We ran BLYP on SrMgAg2In2 [P-3m1, #164] ((0001) in-plane biaxial strain of -0.5%) and found that its density of states within about 0.2 eV of the Fermi energy is 0.425 states/eV per atom. We ran HSE06 on PuMn2 [Fd-3m, #227] and found that its density of states within about 0.2 eV of the Fermi energy is 1.277 states/eV per atom. When Cs2NbI6 [Fm-3m, #225] ((110) in-plane biaxial strain of +2.4%, no out-of-plane cell relaxation) is calculated with r2SCAN (remark: doubtful: a missing or small moment may come from starting with too little spin, or none), the density of states within about 0.2 eV of the Fermi energy is 1.238 states/eV per atom. We ran OFR2 on Al2Au2Sn [P3m1, #156] (constrained to the Ga2Au2Sn lattice) and found that its density of states within about 0.2 eV of the Fermi energy is 0.432 states/eV per atom. When Sb4SSe5 [C2/m] is calculated with LDA, the density of states within about 0.2 eV of the Fermi energy is 0.120 states/eV per atom. We ran WC on MnCu2Sb [Fm-3m] and found that its density of states within about 0.2 eV of the Fermi energy is 0.446 states/eV per atom, its average Fermi velocity is 4.538 10⁵ m/s, its degree of spin polarisation around EF is -33.87 % and its max. atomic spin moment ms is 3.667 μ_B. We ran r2SCAN on MoIr2Co [Ama2, #40] (+2% strain applied along the [100] axis) and found that its density of states within about 0.2 eV of the Fermi energy is 0.541 states/eV per atom, its degree of spin polarisation around EF is 1.53 %, its max. atomic spin moment ms is 1.607 μ_B, its strain-induced change in total energy is 8.033 meV/atom and its tension-positive uniaxial stress is 9.410 GPa. We ran PBEsol on moncheite (platinum ditelluride) ((0001) in-plane biaxial strain of +2%) and found that its density of states within about 0.2 eV of the Fermi energy is 0.429 states/eV per atom, its average Fermi velocity is 5.399 10⁵ m/s, its strain-induced change in total energy is 9.522 meV/atom and its avg. in-plane stress (+ = tension) is 3.207 GPa.